[PBE0-D3(BJ)] gas-phase reaction CrCp2 → CrCp + Cp (remark: a ground state's spin is unsure): min. d(Cr-C) to the dissociating ligand, reactant structure = 2.117 Å, maximum Cr–C bond distance to the dissociating ligand in the undissociated reactant = 2.208 Å, sum of Wiberg-Mayer bond orders to the leaving ligand = 1.49, net Bader charge on the leaving group in the reactant = -0.57 e, ΔE_elec for dissociation into unrelaxed fragments = 430 kJ/mol